Formula; System; Functional; Remark; log10 of the uptake selectivity for Mo(110) over Si3N4 (ratio of rates) at 250 °C; log10 of the uptake selectivity for Mo(110) over Si3N4 (ratio of rates) at 400 °C; log10 of the uptake selectivity for Mo(110) over Si3N4 (ratio of rates) at 550 °C
bare Mo(110) versus amorphous Si3N4 with 4.3 NH2 and 4.3 NH per nm²; "initial uptake of MoCl5 after the inhibitor diethyl disulfide (100 Pa; a layer with a one-molecule gap in each cell wherever it stays), precursor gas at 10 Pa"; transition-state theory on optB88-vdW//r²SCAN+rVV10 (no better than guessing on published processes); "r2SCAN+rVV10 missed its lab check on sticking probabilities; first steps on ideal surfaces, not a film's selectivity; one patch of a glass that a learned potential made; the slab has a lower form; this approach missed its lab check on selectivity; uptake on Mo(110) is rough; uptake on Si3N4 may be too high"; 0.0; 0.0; 0.4